Computed values

Formula & System & Functional & Remark & Initial-state O 1s binding-energy shift (relative to its element's mean in the defect-free film) [eV] & Initial-state O 1s binding-energy shift (relative to the same atom without the defect) [eV] \\
\hline
amorphous InGaZnO4 (a-InGaZnO4) & O atom (bonded to 1 In, 1 Ga and 1 Zn; to 2 In and 1 Ga without the defect; 3.28 Å from the defect) at an O vacancy holding one H (charge -1; as H on metal; the missing O was bonded to 1 In and 3 Zn; nearest metals Zn at 1.7 Å, Zn at 1.9 Å, Zn at 2.6 Å, In at 3.1 Å and Ga at 3.3 Å) & DFT-r2SCAN & not checked against measurements; a learned potential made the glass; metals trap two of the electrons, and in HSE06 such forms are almost never as stable as charge +1; without the cell's charged background, about 0.2 eV higher per unit of positive charge; with the core hole its sign may differ & -0.52 & -0.55 \\